Calculated properties

PET-OMAD-S (machine-learned potential) predicts that N5Nb2TaV2 (space group R3m, rhombohedral) has a lowest optical phonon at the zone centre (negative if imaginary) of 90.92 cm⁻¹.
MACE-MPA-0 (machine-learned potential) gives CoFe2Ni2Pd3 (space group Pmmm, orthorhombic) a lowest optical phonon at the zone centre (negative if imaginary) of 110.5 cm⁻¹.
PET-OMat-S+D3(BJ) (machine-learned potential) gives a sheet of HfTe2 a lowest optical phonon at the zone centre (negative if imaginary) of 73.77 cm⁻¹.
PET-OMAD-S (machine-learned potential) gives PbMgCdSn2S5 (space group I4mm) a lowest optical phonon at the zone centre (negative if imaginary) of -32.70 cm⁻¹.
rVV10 predicts that 2H-tungsten diselenide has a lowest optical phonon at the zone centre (negative if imaginary) of 20.95 cm⁻¹.
DFT-PBEsol predicts that bismuth vanadate (space group Cmmm, orthorhombic) has a lowest optical phonon at the zone centre (negative if imaginary) of -415.1 cm⁻¹.
MACE-MPA-0 (machine-learned potential) predicts that Ga3PSb2 (space group Imm2, orthorhombic) (in the Ga3AsSb2 lattice) has a lowest optical phonon at the zone centre (negative if imaginary) of 61.83 cm⁻¹.
DFT (LDA) gives B2 RuZr (-1.2% equibiaxial strain in (001)) a lowest optical phonon at the zone centre (negative if imaginary) of 200.6 cm⁻¹.
SevenNet-l3i5 (machine-learned potential) gives BaSi (space group Cmcm) a lowest optical phonon at the zone centre (negative if imaginary) of 60.99 cm⁻¹.
DFT-PBE predicts that Cs2F6MoNa (space group Fm-3m, cubic) (+1.2% equibiaxial strain in (111)) has a lowest optical phonon at the zone centre (negative if imaginary) of 64.55 cm⁻¹.
MACE-MPA-0 (machine-learned potential) gives InCu7O4 (space group C2/m) (-3% biaxial strain in the (001) plane, other dimensions held) a lowest optical phonon at the zone centre (negative if imaginary) of 18.39 cm⁻¹.
DFT-PBEsol predicts that IGZO (space group R3m, rhombohedral) ((0001) biaxial strain, ε_∥ = +2.4%, ε_⊥ = 0) has a lowest optical phonon at the zone centre (negative if imaginary) of 88.03 cm⁻¹.